Computed values

Compound & Case & Method & Remark & Average bond length of 2-fold coordinated O at the negative polar surface [Å] & Average net Bader charge of O with 2 cation neighbors at the P− surface [e] & Average bond length of 3-fold coordinated O at the negative polar surface [Å] & Average net Bader charge of O with 3 cation neighbors at the P− surface [e] \\
\hline
free-standing (011) slab of polar orthorhombic (Pca21) Hf₀.₅Zr₀.₅O₂ with 8 cation layers & polar axis c, Hf and Zr in alternate planes, 1×2 cell, with 1 × (O²⁻ added on the positive face and O²⁻ taken off on the negative face) per 75 Å² cell & r2SCAN+rVV10 & not checked against measurements & 2.02 & -1.27 & 2.12 & -1.32 \\